Compound, Symmetry, Case, Method, Result
PbAt2, P63mc, uniaxial [11-20] strain of +2.4%, rVV10, lowest zone-centre optic mode frequency (negative when imaginary) 14.94 cm^-1
Ti3Se2S4, C2/m, 4 GPa, r2SCAN+D3(BJ), lowest zone-centre optic mode frequency (negative when imaginary) 123.4 cm^-1
BaSrSe2O8, R-3, -, HSE06, lowest zone-centre optic mode frequency (negative when imaginary) 40.05 cm^-1
CaB2GeO6, R-3, -, LDA, lowest zone-centre optic mode frequency (negative when imaginary) 189.4 cm^-1
SrCdCu4O6, Pmm2, +1.2% biaxial strain in the (001) plane, MACE-MPA-0 (machine-learned potential), lowest zone-centre optic mode frequency (negative when imaginary) 48.46 cm^-1
In-Ni-Cu compound In2NiCu, P4/mmm, -, PET-OMat-S (machine-learned potential), lowest zone-centre optic mode frequency (negative when imaginary) 88.46 cm^-1
Ti-Mo-Pt compound Ti3Mo2Pt, P4/mmm, 6 GPa, PET-OMat-S (machine-learned potential), lowest zone-centre optic mode frequency (negative when imaginary) 65.15 cm^-1
cesium gold hydride (Cs2AuH), R-3m, -, WC, lowest zone-centre optic mode frequency (negative when imaginary) 45.40 cm^-1
zinc cadmium telluride (Zn2CdTe3), Cmc21, -, r2SCAN+D3(BJ)-ATM, lowest zone-centre optic mode frequency (negative when imaginary) 35.41 cm^-1; direction-averaged optical dielectric constant 7.560; zero-frequency electronic refractive index (directional average) 2.749
lithium silver hydride (LiAg4H5), I4/m, -, PBEsol, lowest zone-centre optic mode frequency (negative when imaginary) 34.54 cm^-1
SiGe4C, I-4m2, at 3 GPa, PBEsol, lowest zone-centre optic mode frequency (negative when imaginary) 72.34 cm^-1
potassium copper iodide (K2CuI), Cmcm, -, LDA, lowest zone-centre optic mode frequency (negative when imaginary) 13.75 cm^-1